MS-PBEl predicts that Zr5Ir3 (P63/mcm) has a density of states within about 0.4 eV of the Fermi level of 0.847 states/eV per atom.
PBEsol+DMFT predicts that neutral antisite copper on the calcium sublattice in Ca2CoCuN2 (Pmmm) (24-atom cell) has a largest lasting moment of a d shell in the paramagnet of 1.810 μB and a largest instantaneous moment of a d shell of 2.056 μB.
r2SCAN gives SrPdAl3 (I4mm) an energy of formation of -0.6 eV per atom.
SevenNet-0 (machine-learned potential) gives oxygen at the nitrogen position (site 1 of 3) in Zr6N5 (C2/m) (1 in 15) a substitution energy of -1.3 eV.
PBEsol predicts that the (1 1 0) surface of PdCuZnAl (F-43m) (10.6 Å film) has a work function of 4.8 eV.
rev-vdW-DF2 gives W2TiMoTe8 (P-6m2) a density of states within about 0.4 eV of the Fermi level of 0.247 states/eV per atom.
r2SCAN gives the neutral silicon vacancy (site 4 of 7) in Ge9Si7 (Pmm2) (32-atom cell) a mean outward shift of the defect site's first shell of neighbours of -0.159 Å and a largest shift of a host atom of 1.152 Å.
PBEsol predicts that LaCrAs2 (R-3m) has a net moment of 0.7 μB per atom.
PBEsol predicts that the (110) surface of LaScAl2 (P4/mmm) (10.0 Å film) has a surface energy of 1.1 J/m².
HSE06 predicts that the (0 0 1) surface of CoNi2 (Immm) (3.7 Å film) has a calculated band gap of 0.0 eV.
vdW-DF-cx gives germanium at the gallium position (next to 3 As and 1 P) in Ga3Al3P2As4 (Pmm2) (1 in 6) (remark: doubtful: it includes the strain energy of another functional's geometry) a substitution energy of 1.5 eV.
PBEsol gives germanium at the gallium position (site 2 of 2) in InGa4As2Sb3 (F222) (1 in 12) a substitution energy of 0.9 eV.
N12 predicts that CaLa2Ni2 (Cmmm) has a density of states within about 0.2 eV of the Fermi level of 1.058 states/eV per atom.
r2SCAN gives a (101) thin film of Sc3Ru2Pt (about 12 Å thick ({310} on the underlying cubic axes), with Fe for the outermost Ru) a work function of 3.2 eV.
HSE06 gives a (100) film of Sr2IrO3 (about 7 Å thick (on the ordered crystal's own axes), with Co for the outermost Ir) a density of states within about 0.2 eV of the Fermi level of 0.112 states/eV per atom, a spin polarisation near the Fermi level of 33.87 % and a largest spin moment on one atom of 2.233 μB.
PBEsol gives Ti5Ge (Cmmm) a density of states within about 0.2 eV of the Fermi level of 1.147 states/eV per atom.
LDA predicts that the (1 1 0) surface of Au3Cu (Pmmm) (8.1 Å film) has a work function of 5.4 eV.
r2SCAN predicts that gold at the aluminum position (site 2 of 2) in D022 vanadium trialuminide (1 in 27) has a lattice constant a of 3.741 Å, a lattice constant c of 8.300 Å, a mean distance from the doped site to its 12 nearest neighbours of 2.750 Å and a change in volume per atom of 0.536 %.
r2SCAN+rVV10 predicts that magnesium at the indium position in AuAg3In (R3m) (1 in 7) has a density of states within about 0.4 eV of the Fermi level of 0.295 states/eV per atom.
HSE06 gives a neutral boron interstitial in Hf3MnIr2 (P4/mmm) (24-atom cell, from the pure elements) (remark: doubtful: it includes the strain energy of another functional's geometry) a defect formation energy of 1.3 eV.
HISS gives the (11-20) surface of TlSbTeO6 (P312) (10.6 Å film) (remark: doubtful: it includes the strain energy of another functional's geometry) a surface energy of 0.9 J/m².
PBEsol gives the (1 1 0) surface of Ba2AuCu (Fm-3m) (5.5 Å film) a work function of 2.2 eV.
r2SCAN gives germanium at the indium position in SrAu2In (R-3m) (1 in 8) a density of states within about 0.4 eV of the Fermi level of 0.445 states/eV per atom.
PBEsol+SOC gives a (001) thin film of Ba2CoN2 (about 13 Å thick (on the ordered crystal's own axes), with P for the outermost N) a work function of 1.5 eV.
r2SCAN predicts that TaMo (I4/mmm) has a density of states within about 0.4 eV of the Fermi level of 0.641 states/eV per atom.
WC predicts that the (1 0 0) surface of FeRh2Ge (I4/mmm) (7.9 Å film) has a net moment of 1.0 μB per atom.
PBEsol gives the (10-11) surface of GeSb2Se2Te2 (R-3m) (3.5 Å film) a surface energy of 0.4 J/m².
MACE-MPA-0 (machine-learned potential) predicts that the (1 0 0) surface of ZrCoSi (P4/nmm) (13.0 Å film) has a surface energy of 2.4 J/m².
r2SCAN+SOC gives a neutral Al vacancy (next to 9 Al and 3 Cu) in MoCuAl10 (P-1) (36-atom cell) a density of states within about 0.4 eV of the Fermi level of 0.453 states/eV per atom.
HSE06 gives the (010) surface of Y2IrNi (Amm2) (11.6 Å film) a work function of 3.4 eV.
PBEsol predicts that PuTe2 (plutonium ditelluride) (P4/nmm) has an energy of formation of -1.0 eV per atom.
r2SCAN+SOC predicts that the (1 0 0) surface of Hf2MoZn2 (Cmmm) (5.4 Å film) has a work function of 3.9 eV.